According to MACE-MPA-0 (machine-learned potential), rock-salt ZnS in Fm-3m has an energy relative to the P63mc (form 1) structure of 311.1 meV/atom.
At the BLYP level, GePd₅PtSi₂ in No. 38 (fixed Pd₅NiGeSi₂ cell) shows a density of states within about 0.2 eV of the Fermi level of 0.217 states/eV per atom.